Simulation summary

At the GGA-PBE level, the (100) surface of ScNbB2 [Pmn21] (9.5 Å film) shows a workfunction of 3.51 eV.
At the r²SCAN level, a (001) film of PaC2 (about 9 Å thick) shows a workfunction of 4.43 eV.